First-principles data

Compound; System; Functional; Remark; Result
a-SiO2 (4.1 OH/nm²); "surface Si atom (bonded to 3 O, and to F of the adsorbate; 1.2 Å below the adsorbate-free surface's top heavy atom; one of 2 alike) beside reacted NF3 (split into FNO (with O from the slab, with no bond to the surface) and 2 × F (on Si)), θ = 0.69 nm⁻²"; r²SCAN ΔSCF on r²SCAN+rVV10 geometries; "its lab check passed, but had no case like this; one small patch, and a learned potential made the glass; the surface is metastable, as it has a lower form; other products may be lower"; "Si 2p3/2 core-level binding energy (CLBE, from the surface's pre-adsorption vacuum level, aligned to one measured peak) 109.20 eV; Si 2p3/2 binding energy shift relative to the substrate peak 0.34 eV; Si 2p3/2 initial-state shift vs. the substrate line -0.07 eV; Si 2p3/2 final-state shift vs. the substrate line 0.41 eV"
β-Si3N4(0001) with 6.0 OH and 6.0 NH per nm²; "surface Si atom (bonded to O and 3 N; 1.3 Å below the surface's top heavy atom; one of 9 alike)"; PBEsol ΔSCF on r²SCAN+rVV10 geometries; "its lab check passed, but had no case like this; the surface is metastable, as it has a lower form"; "Si 2p3/2 binding energy (referenced to the vacuum level, calibrated to one measured line) 107.16 eV; Si 2p3/2 binding energy shift relative to the substrate peak 0.23 eV"
bare Si(100), with buckled dimers (p(2×2)); "surface Si atom (bonded to 3 Si, and to Cl of the adsorbate; 0.4 Å below the adsorbate-free surface's top heavy atom; one of 2 alike) beside intact adsorbed AlMeCl2, coverage 0.85 per nm²"; PBEsol ΔSCF on r²SCAN+rVV10 geometries; "its lab check passed, but had no case like this; at best metastable, as a reacted form is lower"; "Si 2p3/2 core-level binding energy (CLBE, from the surface's pre-adsorption vacuum level, aligned to one measured peak) 105.11 eV; Si 2p3/2 binding energy shift relative to the substrate peak 0.77 eV"
gaseous bis(trimethylsilyl)selenium (Se(SiMe3)2); "Si atom (bonded to 3 C and Se; one of 2 alike), isolated molecular species"; PBEsol ΔSCF on r²SCAN+rVV10 geometries; its lab check passed, but lacked some of these elements; "Si 2p3/2 binding energy (referenced to the vacuum level, calibrated to one measured line) 106.04 eV; shift in Si 2p3/2 core ionisation energy relative to silicon attached to 4 H in SiH4 gas -1.06 eV"
gaseous (di-sec-butylamino)silane (SiH3(NsBu2)); Si atom (bonded to 3 H and N), isolated molecular species; PBEsol ΔSCF on r²SCAN+rVV10 geometries; -; "Si 2p3/2 binding energy (referenced to the vacuum level, calibrated to one measured line) 106.31 eV; shift in Si 2p3/2 core ionisation energy relative to silicon attached to 4 H in SiH4 gas -0.79 eV"
Ru(0001) slab with an ordered (2×2) overlayer of O adatoms in threefold hcp positions (¼ monolayer); Si atom (bonded to 3 C and Cl) of intact adsorbed SiMe3Cl, θ = 0.99 nm⁻²; r²SCAN ΔSCF on r²SCAN+rVV10 geometries; "its lab check passed, but had no case like this; at best metastable, as a reacted form is lower"; EB(Si 2p3/2) (EF = 0, calibrated to one experimental line) 101.22 eV
bare RuAl(110); Si atom (bonded to N and 3 C) of intact adsorbed SiMe3(NMe2), coverage 1.00 per nm²; r²SCAN ΔSCF on r²SCAN+rVV10 geometries; "its lab check passed, but had no case like this; the hole is probably overscreened in this small cell"; EB(Si 2p3/2) (EF = 0, calibrated to one experimental line) 101.14 eV
NiSi(010) (clean surface, Pnma indexing, b = shortest axis); "surface Si atom (bonded to 4 Ni and Si, and to O of the adsorbate; level with the adsorbate-free surface's top heavy atom) beside intact adsorbed H2O2, θ = 0.89 nm⁻²"; r²SCAN ΔSCF on r²SCAN+rVV10 geometries; "its lab check passed, but had no case like this; the thin slab distorts; the surface is metastable, as it has a lower form; at best metastable, as a reacted form is lower"; "EB(Si 2p3/2) (EF = 0, calibrated to one experimental line) 99.99 eV; Si 2p3/2 binding energy shift relative to the substrate peak 0.42 eV; Si 2p3/2 initial-state shift vs. the substrate line 0.33 eV; Si 2p3/2 final-state shift vs. the substrate line 0.09 eV"